Computed values

| compound | space group | system | method | result |
|---|---|---|---|---|
| RbNiO2 | I-42d | - | r2SCAN+U | bulk modulus B 66 GPa |
| ordered AlSb0.5P0.5 | I-42d | Be_Al | the study of a defect (r2SCAN+rVV10, against HSE06's band edges) | dopant formation energy ΔE_f at E_F = E_VBM + E_g/2 0.36 eV |